Calculated properties

At the GGA-PBEsol level, the neutral Zn_Ag defect in cubic Ag3Zn (space group Pm-3m, No. 221) (32-atom simulation cell) shows a near-Fermi-level density of states (DOS, window half-width ≈ 0.4 eV) of 0.279 states/eV per atom. According to r2SCAN meta-GGA, rock-salt HfN (space group Fm-3m) has a near-Fermi-level density of states (DOS, window half-width ≈ 0.4 eV) of 0.276 states/eV per atom. According to r2SCAN meta-GGA, a neutral S vacancy (next to 3 W) in WVS4 (space group P-6m2) (24-atom cell) has a near-Fermi-level density of states (DOS, window half-width ≈ 0.4 eV) of 0.210 states/eV per atom, a spin polarization around the Fermi energy of -38.08 %, a net spin magnetization integrated over the cell of 3.722 μB and a largest atomic spin magnetic moment of 0.851 μB. At the GGA-PBE level, cubic Li7Mg (space group Im-3m, No. 229) shows a near-Fermi-level density of states (DOS, window half-width ≈ 0.4 eV) of 0.460 states/eV per atom and a maximum zone-centre phonon frequency ω_max of the modelled cell of 355.4 1/cm. According to DFT-LDA, the neutral N_i defect in fcc Ag (27-atom simulation cell) (remark: doubtful) has a near-Fermi-level density of states (DOS, window half-width ≈ 0.4 eV) of 0.326 states/eV per atom. According to rev-vdW-DF2, the Si_Sb defect in A7 Sb (1/32 substitution) has a near-Fermi-level density of states (DOS, window half-width ≈ 0.4 eV) of 0.205 states/eV per atom. At the optB86b-vdW+U level, the Si_Ga defect (next to 6 Gd and 3 Mg) in hexagonal MgGdGa (space group P-62m, No. 189) (16.7% Si doping) (remark: doubtful) shows a near-Fermi-level density of states (DOS, window half-width ≈ 0.4 eV) of 0.413 states/eV per atom and a spin polarization around the Fermi energy of 28.14 %. According to r2SCAN meta-GGA, the neutral Bi_Sb defect (site 3 of 3) in monoclinic BiSb3Te6 (space group Cm, No. 8) (30-atom simulation cell) has a near-Fermi-level density of states (DOS, window half-width ≈ 0.4 eV) of 0.115 states/eV per atom. According to DFT-LDA, tetragonal Cu2As (space group P4/nmm, No. 129) has a near-Fermi-level density of states (DOS, window half-width ≈ 0.4 eV) of 0.322 states/eV per atom. At the WC level, the S_Cl defect in a sheet of ZrCl (25% S doping) (remark: doubtful) shows a near-Fermi-level density of states (DOS, window half-width ≈ 0.4 eV) of 0.385 states/eV per atom. At the GGA-PBEsol level, the neutral Zn_Mn defect in cubic MnZn (space group Pm-3m, No. 221) (32-atom simulation cell) shows a near-Fermi-level density of states (DOS, window half-width ≈ 0.4 eV) of 0.618 states/eV per atom, a spin polarization around the Fermi energy of -32.46 %, a net spin magnetization integrated over the cell of 41.98 μB and a largest atomic spin magnetic moment of 3.015 μB. At the GGA-PBEsol level, the Sn_As defect (next to 1 As, 2 Ni and 1 Pt) in monoclinic NiPtAs4 (space group P2_1/c, No. 14) (1/16 substitution) shows a near-Fermi-level density of states (DOS, window half-width ≈ 0.4 eV) of 0.268 states/eV per atom. At the PBE+D3(BJ) level, the Ta_Mo defect in hexagonal NbMoSe4 (space group P-6m2, No. 187) (1/4 substitution) shows a near-Fermi-level density of states (DOS, window half-width ≈ 0.4 eV) of 0.508 states/eV per atom. According to GGA-PBEsol, the Ta_Mo defect (next to 8 Mo, 5 Nb and 1 Ti) in monoclinic TiNb2Mo5 (space group Cm, No. 8) (20% Ta-doped, at a (001) biaxial strain of -2.4% (ordered structure's axes)) has a near-Fermi-level density of states (DOS, window half-width ≈ 0.4 eV) of 0.801 states/eV per atom. According to PBE+D3(BJ), the Nb_Ir defect in CdI2-type IrTe2 (16.7% Nb doping) has a near-Fermi-level density of states (DOS, window half-width ≈ 0.4 eV) of 0.460 states/eV per atom. According to r2SCAN meta-GGA, the neutral V_Si defect (next to 3 Mo, 5 Si and 2 W) in monoclinic ordered W0.5Mo0.5Si2 (space group P2_1/m, No. 11) (24-atom simulation cell) has a near-Fermi-level density of states (DOS, window half-width ≈ 0.4 eV) of 0.366 states/eV per atom.